CCSD(T)//ωB97X-D3(BJ) run on gas-phase oxygen atom transfer reaction MoCl₄ + N₂O → MoOCl₄ + N₂ (remark: the same calculation in ωB97M-V missed its lab check on activation energies; a large T1 diagnostic; its basis overbinds saddles with such heavy atoms, so the barrier is probably too low) finished: 298 K activation enthalpy for the triplet channel measured from the separated-reactant asymptote = 134.6 kJ mol⁻¹
ωB97M-V//ωB97X-D3(BJ) run on gas-phase reaction Hf(CH3O)(MeCp)2(CH3) + SiH3OH → Hf(OSiH3)(MeCp)2(CH3) + CH3OH, second reactant: a molecular model of a lone silanol, in its smallest model; surface modeled: silica (remark: not checked against measurements) finished: enthalpy of activation at 298 K (singlet pathway, from separated reactants) = -9.3 kJ mol⁻¹
CCSD(T)//PBE0-D3(BJ) run on the gas-phase reaction Zr(MeCp)2Me(OMe) + HF → Zr(MeCp)2F(OMe) + CH4 (remark: not checked against measurements; the reactants first form a complex; the barrier from the reactants' complex may be much higher) finished: apparent enthalpy barrier of the single step at 298 K, relative to infinitely separated reactants = 7.0 kJ mol⁻¹
ωB97M(2)//PBE0-D3(BJ) run on gas-phase reaction InH2(nPr) → InH + C3H8 (remark: not checked against measurements) finished: one-step enthalpy of the transition state relative to the reactants at 298 K = 219.3 kJ mol⁻¹